Simulation summary

Calculations on a film, in (001) orientation, of Al3Ga2Zr (roughly 12 angstroms thick, using the ordered phase's crystallographic axes, outermost aluminum atoms replaced by zinc) with HISS yield a computed E_gap of 0.00 eV.
Calculations on a (001)-oriented surface of Cl6In2Zr (C2/m) (t_film = 17.2 Å) with r2SCAN (remark: doubtful: it includes the strain energy of another functional's geometry) yield a surface energy γ of 0.04 J/m2.
Calculations on the point defect In_Nb⁰ in a sheet of InNbO3 (30-site supercell) with PBEsol (remark: doubtful: differences from other cells or methods may come from unequal k-meshes, smearings or other settings) yield a largest on-site spin moment of 0.106 μ_B.
Calculations on a (110)-oriented surface of Al5Ir4Rh (P4/mmm) (t_film = 4.2 Å) with r2SCAN yield a density of states within about 0.2 eV of the Fermi energy of 0.637 states/eV per atom.
With MS2, we obtain for a (001)-oriented surface of β-BH4K (t_film = 6.5 Å) a conduction band minimum below the vacuum level of 0.66 eV.
With r2SCAN, we obtain for Al12NbTi3 (Im-3m) a crystal density of 3.750 g/cm^3, an average distance from each atom to its closest neighbor of 2.786 angstrom, an a-axis length of 7.917 angstrom, a mean bond length at the Ti site for 12-fold coordination of 2.794 angstrom and a mean bond length at the Nb site for 12-fold coordination of 2.814 angstrom.
Calculations on the point defect Mg_In⁰ in In2Mg5Sr (Immm) (24-atom simulation cell, with respect to the elemental phases) with optB86b-vdW (remark: doubtful: it includes the strain energy of another functional's geometry) yield an E_f of 0.90 eV.
Calculations on a (100)-oriented surface of AuCuZr (I4mm) (t_film = 3.4 Å) with MACE-MPA-0 (machine-learned potential) yield a surface energy γ of 1.60 J/m2.
Experiment gives undoped CaF2 (Fm-3m) a band gap of 12.5 eV. With SOGGA11-X, we obtain for Sc substituting for Ca in CaF2 (Pnma) (1 in 8) a computed largest Eg near the Fermi energy of 7.816 eV, a computed occupied-unoccupied gap of 4.171 eV, a net spin magnetization integrated over the cell of 1 μ_B and a largest on-site spin moment of 0.832 μ_B.
Calculations on the point defect P_S (site 5 of 8) in Pt2S8Se2Sn3 (P3m1) (substituted fraction x = 1/24) with TM (remark: doubtful: it includes the strain energy of another functional's geometry) yield a substitution energy of 0.88 eV.
Calculations on the point defect Si_Sn in kesterite-type Cu2S4SnZn (substituted fraction x = 1/5) with PBEsol (remark: doubtful: the result may have an error that comes from the set-up or the analysis) yield a computed largest Eg near the Fermi energy of 0.356 eV.
With PBEsol, we obtain for ZnHg3Se4 (Cm) a speed of sound (shear waves, polycrystal) of 1.460 km/s and a Debye temperature from elastic wave velocities of 162.9 K.
With r2SCAN, we obtain for a (010)-oriented surface of CrRu5 (Cm) (t_film = 5.3 Å) a work function φ of 4.54 eV.
With r2SCAN, we obtain for Mn2O6Ti (P-31m) (remark: not the ground state) a formation energy per atom of -2.45 eV atom⁻¹.
With r2SCAN, we obtain for the point defect H_O (site 2 of 2) in trirutile-type MgO6Ta2 (substituted fraction x = 1/24) (remark: doubtful: the moment doesn't fit the electron count, so bands are partly filled on this k-mesh) a net spin magnetization integrated over the cell of 0.523 μ_B and a largest on-site spin moment of 0.052 μ_B.
Calculations on AsPtSb (P213) with r2SCAN yield a computed occupied-unoccupied gap of 0.142 eV.